Q: What does SevenNet-l3i5 (machine-learned potential) give for hexagonal InAg4 (P-6m2)?
A: The formation energy per atom is 0.03 eV per atom.